| Formula | Space group | Case | Method | Calculated bandgap energy [eV] | experiment |
|---|---|---|---|---|---|
| GaSc4N5 | R-3m | - | DFT-PBE | 0.4 | - |
| CaCl2 | R-3m | - | DFT-HSE06 | 6.7 | CaCl2 (Pnnm): band gap 10.5 eV (single crystal, XPS and quantum yield) |
| naquite (FeSi) | - | -1% isotropic strain within the (111) plane | GW (G0W0 from PBE) | 0.3 | unstrained FeSi (B20 (ε), P213): band gap 0.05 eV |
| ordered In0.4Al0.6P | Imm2 | - | HSE06@PBE | 1.9 | - |
| NbTiCN | Cm | - | HSEsol | 0.0 | - |
| anhydrite II (CaSO4) | - | - | DFT-r2SCAN | 6.9 | - |
| HfMoSi2 | Pmm2 | - | DFT (LDA) | 0.0 | - |
| 8H-ZnS | - | [0001] axis strained uniaxially by +1.5% | HSE06@PBE | 3.1 | unstrained ZnS (8H, P63mc): band gap 3.83 eV |
| Rb3TaO8 | I-42m | +2.4% uniaxial strain along [100] | HSE06@PBE | 5.8 | - |
| W2Rh3Co3 | Amm2 | - | DFT (LDA) | 0.0 | - |
| Pb2TiRuO6 | Pmm2 | +1.6% biaxial strain in the (001) plane | DFT-HSE06 | 0.0 | - |
| LuNbO4 | P-4m2 | at 5 GPa | mBJ | 2.1 | - |